Calculated properties

- monoclinic ZrO2 (P21/c), interstitial Fe, charge +3, 3 unpaired electrons: DFT-PBEsol iron–oxygen distance for the 2 closest oxygen neighbors 1.80 Å, k_stretch(Fe–O) for the 2 nearest O atoms 13.2 eV/Å², distance from Fe to each of its 3rd to 4th closest O neighbors 1.86 Å, radial force constant per pair for the 3rd to 4th shortest Fe–O distances 11.1 eV/Å², iron–zirconium distance for the 2 closest zirconium neighbors 2.57 Å, k_stretch(Fe–Zr) for the 2 nearest Zr atoms 7.9 eV/Å²